Calculated properties

Calculations on the complex formed by S incorporated on the O sublattice and Na incorporated on the Zn sublattice in OZn (charge 0, spin 1/2, about C3v symmetry, nucleus: Na with 4 O at 2.13 to 2.54 Å and 1 S at 2.60 Å, part of the defect, 2.6 Å from the atom with the most spin) with PBEsol on HSE06 geometries (remark: this charge is never the stable one; not a gapped ground state in this method) yield a sodium-23 electric quadrupole coupling constant eQV_zz/h of 5.60 MHz and a Voronoi atomic spin population ρ of 0.012 electrons.